First-principles data

Hf$_2$Au$_3$ in I4/mmm, (110) facet, 9.8-Å-thick slab; GGA-PBEsol; surface energy: 1.47 J m⁻²
CoAu$_5$, (101)-oriented film, roughly 11 Å in thickness, a {331} face of the cubic parent, outermost gold substituted with zinc; HSE; electronic DOS in a window of about ±0.2 eV centered on the Fermi energy: 0.269 states/eV per atom; spin polarization near the Fermi level: -16.70 %; largest local spin magnetic moment μ$_{spin}$: 2.387 μB
W$_5$Sn in Cmmm; PET-MAD-S 1.6 (machine-learned potential); volume per atom: 16.5 Å³ per atom
Al$_7$As$_5$Sb$_2$ in R3m, germanium replacing aluminum (Ge$_{Al}$) (site 7 of 7), 1-in-21 replacement; GGA-PBEsol (remark: doubtful); net μ$_{spin}$ per cell: 0.244 μB; largest local spin magnetic moment μ$_{spin}$: 0.033 μB
Ti3Rh2NiGaAl2 in Amm2, neutral Ti vacancy (site 2 of 2), 27-atom cell; r²SCAN+rVV10; electronic DOS in a window of about ±0.4 eV centered on the Fermi energy: 0.597 states/eV per atom
Ca2Au3Sn2 in C2/m, neutral Sn vacancy (11-fold site), 42-atom cell, from the pure elements; PET-MAD-S 1.6 (machine-learned potential); energy of formation: 1.91 eV
Pb$_4$CdTe$_5$ in C2/m, (100) facet, 15.4-Å-thick slab; HISS; valence band maximum below the vacuum level: 4.97 eV
Co4Zn in I4/m; PBEsol+DMFT; max. long-lived d moment (PM state): 0.818 μB; instantaneous d-shell moment (maximum over sites): 1.594 μB; quasiparticle mass renormalisation: 2.450